First-principles data

Formula, Space group, Theory, Result
YIn2AlN4, #65, r2SCAN, volumetric mass density 6.930 g/cm³; average distance from each atom to its closest neighbor 2.204 Å; length of lattice vector a 6.491 Å; lattice constant b 9.065 Å; cell length c 3.271 Å; average Y-site bond length (6 nearest neighbors) 2.414 Å
AgSn2, #140, r2SCAN, volumetric mass density 8.062 g/cm³; average distance from Sn to its 15 nearest neighbors 3.436 Å